Crystal & Symmetry & System & Theory & Remark & Work function Φ [eV] \\
\hline
Hf2TaC2N & P3m1 & (11-20) surface, 9.6 Å film & GGA-PBEsol & - & 3.53 \\
Sc2AsTe & R-3m & (11-20) surface, 13.8 Å film & GGA-PBEsol & - & 3.62 \\
NbTa$_2$CN$_2$ & P3m1, No. 156 & (11-20) surface plane, 4.4 Å film & optB88-vdW & - & 3.88 \\
Ir$_2$Ti$_2$Y & I4/mmm, No. 139 & (100) surface plane, 4.2 Å film & MVS & - & 3.80 \\
Ta2NbMo2S10 & Cm & sheet, 1 layer & BEEF-vdW & - & 6.17 \\
ZnIr$_2$Zr & Fm-3m, No. 225 & (110) surface plane, 4.4 Å film & r²SCAN+SOC & - & 4.17 \\
AgTaHf & P4/nmm, No. 129 & (100) surface plane, 13.5 Å film & GGA-PBEsol & - & 3.85 \\
In$_2$ZnSc & - & thin film exposing the (001) face, about 7 Å thick ({0001} on the underlying hexagonal axes), with Hg for the outermost In & r²SCAN & doubtful & 3.97 \\